Computed values

DFT-r2SCAN gives Cd5S2Se2Te (R3m) (remark: without LO-TO splitting) a highest-frequency Γ mode without LO–TO splitting of 250 cm-1.
DFT-r2SCAN gives K2AgSbO4 (I-4) a mass density of 4.240 g/cm3, an average nearest-neighbor distance of 2.171 Å, a cell length a of 6.342 Å, a c lattice constant of 7.240 Å and a mean distance between the silver site and the 4 closest atoms of 2.326 Å.
PBEsol+DMFT gives HfNbSi (Ima2, No. 46) a highest long-lived on-site d-electron moment in the paramagnetic (PM) phase of 0.088 μB, a maximum instantaneous local moment of a d shell of 1.740 μB and a quasiparticle mass enhancement of 1.063.
HISS gives LaRu2Si2B (P4/mmm, No. 123) a density of electronic states g(E) within roughly 0.2 eV on either side of the Fermi level of 0.277 states/eV per atom.
DFT-r2SCAN gives CsYS2O8 (P-3m1, No. 164) (in the CsScS2O8 lattice) an average nearest-neighbor distance of 1.668 Å and a mean distance between the yttrium site and the 6 closest atoms of 2.201 Å.
DFT-PBEsol predicts that In4AlSb3P2 (Cm, No. 8) (+1% (001) biaxial strain) has a frequency of the lowest Γ-point optical mode (negative values denote imaginary frequencies) of 38.42 cm-1.
PET-OMAD-S (machine-learned potential) gives ZrTi2AgN (P4/mmm, No. 123) (+2% [110] uniaxial strain) a frequency of the lowest Γ-point optical mode (negative values denote imaginary frequencies) of 121.0 cm-1.
DFT-r2SCAN predicts that NaF2 (C2/m) has a static εr of 12.
vdW-DF gives MgTe (R-3m, No. 166) (-2% [11-20] uniaxial strain) (remark: without LO-TO splitting) a highest-frequency Γ mode without LO–TO splitting of 248 cm-1.
HSE06+D3 predicts that CdI2-type SiS2 (P-3m1, No. 164) (+1% axial strain along [11-20] at fixed cross-section) has an average nearest-neighbor distance of 2.285 Å, a distance from sulfur to the closest atom in its first coordination shell of 2.285 Å and a longest S bond length in the first coordination shell of 2.298 Å.
DFT-r2SCAN gives Cd2Be5Te7 (R3m, No. 160) a mean atomic volume of 26 Å³/atom.
r2SCAN+rVV10 gives Tl4I3Cl (Cm, No. 8) a highest Gamma-point phonon wavenumber of the calculated cell of 117.3 cm-1 and an alloy formation enthalpy from the Cmcm parent compounds TlI and TlCl of 21.68 meV per atom.
r2SCAN-L gives YAgCu (I4mm, No. 107) a mean atomic volume of 20 Å³/atom.
PET-OMat-S (machine-learned potential) predicts that Cr6AlSi (P4/mmm, No. 123) (remark: without LO-TO splitting) has a highest-frequency Γ mode without LO–TO splitting of 393 cm-1.
BEEF-vdW gives Ni2CuAl (I-4m2) a density of electronic states g(E) within roughly 0.2 eV on either side of the Fermi level of 0.532 states/eV per atom, an average band velocity magnitude at EF of 4.808 10⁵ m/s, a Drude plasma energy ħω_p averaged over directions of 5.450 eV, an in-plane Drude plasma frequency of 4.824 eV, a Drude ħω_p (c-axis component) of 6.524 eV and a (ρλ)_avg over directions of 8.988 10⁻¹⁶ Ω m².
DFT-r2SCAN gives In2Al3PAs4 (I-4m2, No. 119) (external pressure of 6 GPa) a static εr of 11.
DFT-PBEsol predicts that Nb2CrFe (Fm-3m, No. 225) (remark: without LO-TO splitting) has a highest-frequency Γ mode without LO–TO splitting of 263 cm-1.
DFT-r2SCAN gives Al6As5Sb (P3m1) a frequency of the lowest Γ-point optical mode (negative values denote imaginary frequencies) of 41.61 cm-1, an orientation-averaged phonon thermal conductivity at 300 K of 45.89 W m-1 K-1, a phonon thermal conductivity perpendicular to the c-axis at 300 K of 55.72 W m-1 K-1 and a κl,avg (300 K, no isotope scattering) of 46.27 W m-1 K-1.
optB88-vdW predicts that Ag2HgSnS4 (I-42m) has a mean atomic volume of 26 Å³/atom.
DFT-PBEsol predicts that Mg2Y2Au2AgZn (P-4m2) has a density of electronic states g(E) within roughly 0.2 eV on either side of the Fermi level of 0.588 states/eV per atom, a modulus of rigidity (Hill average) of 23.57 GPa, a modulus of elasticity (Hill average) of 64.62 GPa, an elastic constant C11 of 118.6 GPa, an elastic constant C12 of 59.73 GPa and an elastic constant C13 of 71.42 GPa.
PBEsol+DMFT gives L21 MnRh2Ge a calculated band gap Eg of 0.0 eV.
DFT-r2SCAN predicts that Ca2MoInN (P4/mmm, No. 123) (remark: doubtful) has a largest local magnetic moment (spin contribution) of 1.110 μB.
HSE03 predicts that MgCd3S3Se (P3m1, No. 156) (external pressure of 1 GPa) has a calculated band gap Eg of 1.9 eV.
PET-MAD-S 1.6+D3(BJ) (machine-learned potential) gives SnPtS2Se2 (C2/m, No. 12) (+1.6% [001] uniaxial strain) a frequency of the lowest Γ-point optical mode (negative values denote imaginary frequencies) of 86.85 cm-1.
PBEsol+SOC gives Zr2O (P-3m1, No. 164) a density of electronic states g(E) within roughly 0.2 eV on either side of the Fermi level of 0.328 states/eV per atom and an average band velocity magnitude at EF of 4.961 10⁵ m/s.
optB88-vdW predicts that V5Ru (Cmmm) (+1.5% biaxial strain in the (100) plane, other dimensions held) has a density of electronic states g(E) within roughly 0.2 eV on either side of the Fermi level of 1.014 states/eV per atom.
DFT-HSE06 gives Ru4PtAl5 (P4/mmm) (on the lattice of Co4PtAl5) a density of electronic states g(E) within roughly 0.2 eV on either side of the Fermi level of 0.322 states/eV per atom.
DFT-r2SCAN predicts that GaAlTe3 (R3c, No. 161) has a heat of formation of -0.3 eV/atom.
LDA (VWN) predicts that Fe3Ga (Immm) (-1% uniaxial strain along [010]) has a total magnetic moment per atom of 1.6 μB/atom.
SevenNet-l3i5 (machine-learned potential) predicts that MnF3 (Pm-3m) (remark: without LO-TO splitting) has a highest-frequency Γ mode without LO–TO splitting of 385 cm-1.
SevenNet-0 (machine-learned potential) predicts that stannite-type CuMn2InSe4 (remark: without LO-TO splitting) has a highest-frequency Γ mode without LO–TO splitting of 194 cm-1.
DFT-r2SCAN gives Mo6Sn2O (Fm-3m, No. 225) a mass density of 9.813 g/cm3, an average nearest-neighbor distance of 2.372 Å, a cell length a of 8.248 Å and an average first-shell bond length around the Mo site of 2.216 Å.